Simulation summary

1. tetragonal Na3PO4: r²SCAN, for one domain at 0 K absolute c-axis piezoelectric strain coefficient d_33 0.0 pC/N
2. PbTlI3 [Cmcm]: a symmetry test for piezoelectricity absolute c-axis piezoelectric strain coefficient d_33 0.0 pC/N, max. k_t² 0.0 %, maximum longitudinal piezoelectric strain coefficient 0.0 pC/N, maximum longitudinal piezoelectric stress coefficient 0.00 C m⁻², maximum e31,f 0.00 C m⁻², maximum longitudinal piezoelectric voltage coefficient 0 mV m/N